[LC-ωPBE-D3(BJ)/SMD//B3LYP-D4 with no outer waters] the aqueous half-reaction [WOF5]⁻ + H⁺ + e⁻ ⇌ [WF5(OH)]⁻ (remark: the same calculation in ωB97M-V/SMD missed its lab check; the method's mean absolute error on like measurements is 0.44 V): standard reduction potential E° versus the standard hydrogen electrode = -0.36 V
[ωB97M-V/SMD//B3LYP-D4 with no outer waters and a literature proton hydration energy] reduction [V(NH3)(H2O)5]³⁺ + e⁻ = [V(NH3)(H2O)5]²⁺ in aqueous solution (remark: this method missed its lab check; the method's mean absolute error on like measurements is 0.49 V): standard reduction potential E° versus the standard hydrogen electrode = 0.66 V
[ωB97M-V/SMD//B3LYP-D4 with 12 explicit outer waters] aqueous redox couple [TiF(OH)4(H2O)]⁻/[TiF(OH)3(H2O)2]⁻, written as [TiF(OH)4(H2O)]⁻ + H⁺ + e⁻ ⇌ [TiF(OH)3(H2O)2]⁻ (remark: the method's mean absolute error on like measurements is 0.19 V): standard reduction potential E° versus the standard hydrogen electrode = -0.31 V
[ωB97M-V/SMD//B3LYP-D4 with no outer waters and a literature proton hydration energy] one-electron aqueous reduction converting [WO2F(OH)2(H2O)]⁻ into [WOF(OH)4]²⁻ (remark: this method missed its lab check; the method's mean absolute error on like measurements is 0.49 V): standard reduction potential E° versus the standard hydrogen electrode = -1.15 V
[ωB97M-V/SMD//B3LYP-D4 with 12 explicit outer waters] [TiCl4(H2O)2]/[TiCl4(H2O)2]⁻ half-cell couple (aq) (remark: the method's mean absolute error on like measurements is 0.19 V): standard reduction potential E° versus the standard hydrogen electrode = 0.72 V
[PBE0-D3(BJ)/SMD//B3LYP-D4 with no outer waters and a literature proton hydration energy] aqueous reduction [Cu(C4H2O4)(H2O)3] + e⁻ → [Cu(C4H2O4)(H2O)2]⁻ + H2O, ligand, in any protonation state: maleate (remark: the same calculation in ωB97M-V/SMD missed its lab check; the method's mean absolute error on like measurements is 0.38 V): standard reduction potential E° versus the standard hydrogen electrode = -0.02 V
[PBE0-D3(BJ)/SMD//B3LYP-D4 with no outer waters] the aqueous half-reaction [TiF(OH)3(H2O)2] + H⁺ + e⁻ ⇌ [TiF(OH)2(H2O)3] (remark: the same calculation in ωB97M-V/SMD missed its lab check; the method's mean absolute error on like measurements is 0.38 V): standard reduction potential E° versus the standard hydrogen electrode = -0.45 V
[r2SCAN-D4/SMD//B3LYP-D4 with 12 explicit outer waters] the aqueous half-reaction [WOF5(OH)]²⁻ + H⁺ + e⁻ ⇌ [WOF5]²⁻ + H2O (remark: the method's mean absolute error on like measurements is 0.30 V): standard reduction potential E° versus the standard hydrogen electrode = -0.12 V